- 5-layer stack of MoS2 in AbA CaC BcB CbC BcB stacking, sites labeled bottom to top, uppercase for anions and lowercase for cations: HSE06 on r²SCAN+rVV10 geometries (remark: not checked against measurements) Γ-point valence band edge referenced to the upper vacuum level -5.732 eV, projected weight of the highest-energy valence band state on layer 1 from the bottom 14 %, projected weight of the highest-energy valence band state on layer 2 from the bottom 41 %, projected weight of the highest-energy valence band state on layer 3 from the bottom 31 %, projected weight of the highest-energy valence band state on layer 4 from the bottom 12 %, projected weight of the highest-energy valence band state on layer 5 from the bottom 2 %
- a 5-layer stack of WSe2 in AbA BcB CaC AcA CaC stacking, sites lettered from the bottom, anions in capitals: DFT (LDA) (remark: not checked against measurements) absolute VBM position (referenced to the vacuum above) -5.083 eV, energy of the conduction band bottom with the top-side vacuum level set to zero -4.134 eV